Within PBEsol, neutral interstitial O in Pt5Cu7 (space group C2/m, No. 12) (36-atom host supercell, Pt-rich regime) is found to have a formation energy E_f of 0.84 eV. Within rMS-RPBEl, AgAuSn2 (space group Pnnm, No. 58) (remark: doubtful: it includes the strain energy of another functional's geometry) is found to have a mixing energy relative to AuSn and AgSn in the P63/mmc structure of -10.70 meV per atom.